Calculated properties

crystal & space group & system & method & remark & result \\
\hline
amorphous InGaZnO$_{4}$ cooled from the melt at 3 K/ps & - & O atom (bonded to 1 In, 2 Ga and 1 Zn; 2.74 Å from the defect) at an O vacancy (charge 0; the missing O was bonded to 1 In, 1 Ga and 2 Zn; nearest metals Ga at 1.6 Å, Zn at 1.9 Å, Zn at 2.5 Å, In at 2.5 Å and Ga at 3.5 Å) & r2SCAN meta-GGA & not checked against measurements; a learned potential made the glass; with the core hole its sign may differ & initial-state O 1s core-level binding energy shift relative to the O average in the defect-free film 0.25 eV; initial-state O 1s core-level shift (CLS) from the same atom's binding energy in the pristine structure -0.09 eV \\
Cu(111) (clean surface) & - & inhibitor layer of methanethiol (bound by MeSH → CH3S* + ½ H2), inhibitor coverage 0.7 nm⁻² (molecules), 1.48 nm² cell & r2SCAN+rVV10 & - & work function 4.62 eV \\
Al (fcc) GB Σ9 (5 5 11)/(1 1 13) (asymmetric tilt about [1$\bar{1}$0]) & - & - & PBEsol + Landauer transport & the same calculation in r2SCAN missed its lab check; may depend on the cell's size & specific resistance 0.285 fΩ m²; mean electron reflectivity seen from the (5 5 11) grain 29.4 %; mean electron reflectivity seen from the (1 1 13) grain 30.9 %; conductance per area from the Landauer formula 1.059 ×10¹⁵ S/m² \\
CH$_{3}$NH* → CH$_{3}$* + NH* on Ru(0001) & - & - & harmonic transition-state theory on optB88-vdW//rev-vdW-DF2 & the same calculation in rev-vdW-DF2 missed its lab check on barriers & log10 of the forward rate constant in s⁻¹ at 200 °C 0.0; log10 of the forward rate constant in s⁻¹ at 300 °C 2.3; log10 of the forward rate constant in s⁻¹ at 400 °C 3.9; log10 of the site-normalized backward rate constant in s⁻¹ at unit coverages, 300 °C -5.7 \\
HCl/a-HfO$_{2}$ at 0.8 HCl adsorbed per nm², with 6.7 OH per nm² before adsorption & - & removal of one surface atom as H2O(g), lateral cell area of 1.20 nm² & RPBE//r2SCAN+rVV10 & not checked against measurements; a rebuilt layer, which a real surface needn't reach; an upper bound; one patch of a glass that a learned potential made & energy cost of removal at the easiest site found, with any ligands abstracted from the surface 0.84 eV \\
amorphous SiO$_{2}$ with 4.1×10¹⁴ OH/cm² & - & reaction O-H* + AlMe3 → O-AlMe2* + CH4 (AlMe3 = trimethylaluminium) at a full inhibitor layer of bis(dimethylamino)dimethylsilane (bound by SiMe2(NMe2)2 + H* → SiC4H12N* + C2H7N; 2.1 per nm²), lateral cell area: 1.45 nm² & optB88-vdW//r2SCAN+rVV10 & not checked against measurements; one patch of a glass that a learned potential made; the slab has a lower form & energy of the transition state with respect to the separated reactants -0.05 eV; reaction barrier from the adsorbed state 1.21 eV; inhibitor-induced shift in transition-state energy (inhibited minus uninhibited surface, each at its best site) 0.89 eV; adsorbed-product state energy with respect to the isolated reactants -1.73 eV; reaction energy to the fully separated products, referenced to the separated reactants -1.79 eV \\
dissociation of [Ga(C$_{6}$H$_{6}$O$_{7}$)(H$_{2}$O)$_{4}$]⁺ into [Ga(C$_{6}$H$_{5}$O$_{7}$)(H$_{2}$O)$_{3}$], H$_{2}$O and H⁺ in water & - & ligand, in any protonation state: citrate & r2SCAN-D4/SMD//B3LYP-D4 with no outer waters and a literature proton hydration energy & the same calculation in ωB97M-V/SMD missed its lab check; the method's mean absolute error on like measurements is 4.0 log units & pK_a at 25 °C -0.9 \\
Pca2_1 ZrO$_{2}$ (101) slab in vacuum (8 cation layers) & - & polar axis: c, cell area: 37 Å², positive face: N replaces O, negative face: H⁺ added, 1 of each per cell & LDA on r2SCAN+rVV10 geometries & not checked against measurements & specific surface energy (mean of both faces, relative to the crystal and free NH3 and H2O at 0 K) 1.98 J/m²; total energy referenced to the monoclinic (P21/c) bulk crystal and isolated NH$_{3}$ and H$_{2}$O at T = 0 K 613.7 meV per cation; energy of the parent bulk crystal relative to the bulk monoclinic (P21/c) phase 40.1 meV per cation; energy change relative to the clean slab per surface charge pair added, with NH$_{3}$ uptake and H$_{2}$O release (negative if favourable) -0.186 eV \\
NiSi & Pnma & (201) surface, outer planes as cut: Ni/Si/Si/Ni at depths of 0.0/0.4/0.6/1.0 Å, axes: 5.2 × 3.4 × 5.6 Å & RPBE//rev-vdW-DF2 & not checked against measurements & specific surface energy 1.82 J/m² \\
initially clean asymmetric-dimer Si(100)-p(2×2) with HF added to a coverage of 0.8 × 10¹⁴ cm⁻² & - & recoil ejection of SiF from the surface, SiF group with 3 Si–Si bonds to the solid and its Si at 1.49 Å below the outermost atom, launched as a whole along the outward normal, 1.18 nm² surface cell, T = 0 K & r2SCAN meta-GGA & Bader's method divides the host's own bonds unreliably & q$_{Bader}$ of the kicked Si (before the kick) 0.84 e; average QTAIM charge of the Si atoms directly bonded to it before the impulse 0.17 e \\
w-Al$_{0.75}$Sc$_{0.25}$N:Ga with Ga at 8.33% of cation sites & - & (0001) film, biaxial strain ε = +3%, one quasi-random cation arrangement in an Al$_{32}$Sc$_{12}$Ga$_{4}$N$_{48}$ cell & DFT-LDA & not checked against measurements & stiffened longitudinal acoustic velocity along c 8.33 km/s \\
Al7BN8 & Cm & H on N's site, an ordered alloy, on the 2a site with 1 B + 3 Al neighbours at a mean 1.83 Å & HSE06 hybrid DFT & a charge may not be stable; the carriers may be the host's own & minimum stable charge q$_{min}$ -2 e \\
gaseous CoCl2(SMe2) & - & - & r2SCAN-D4//PBE0-D3(BJ) & - & spin-state splitting E$_{BS}$-doublet − E$_{quartet}$ 42.8 kJ mol⁻¹ \\
gaseous MnF3 & - & name: manganese trifluoride & ωB97X-D3(BJ) & - & harmonic frequency 1 of 6 (lowest to highest) 169 cm^-1; harmonic frequency 2 of 6 (lowest to highest) 183 cm^-1; harmonic frequency 3 of 6 (lowest to highest) 187 cm^-1; harmonic frequency 4 of 6 (lowest to highest) 664 cm^-1; harmonic frequency 5 of 6 (lowest to highest) 737 cm^-1; harmonic frequency 6 of 6 (lowest to highest) 777 cm^-1 \\
4H-SiC & - & Fe interstitial defect (Fe$_{\mathrm{i}}$), 4H polytype, charge +1, spin 3/2, about C3v symmetry, nucleus: Fe with 6 C at 2.08 to 2.37 Å and 6 Si at 2.15 to 2.48 Å, part of the defect and with the most spin & HSE06 hybrid DFT & transition-metal guests' couplings missed their lab check; the orbital term is left out, and may be large & principal component of the ⁵⁷Fe hyperfine tensor (smallest in absolute value) -9.17 MHz; ⁵⁷Fe hyperfine principal value of intermediate magnitude -19.0 MHz; ⁵⁷Fe hyperfine A-tensor principal value (largest in magnitude) -19.0 MHz; core polarisation contribution to the ⁵⁷Fe Fermi contact coupling -27.3 MHz \\
SrTiO$_{3}$(001) (tetragonal phase, TiO$_{2}$ termination, no adsorbates) & - & etch step *OH + *OH → *O + H2O(g) (H2O forming from OH and a neighbouring OH; once the site has reacted with 2 HBr), lateral cell area of 1.21 nm² & r2SCAN+rVV10 & not checked against measurements; a better way to the gas may need less & reaction energy of the product desorption step 1.35 eV \\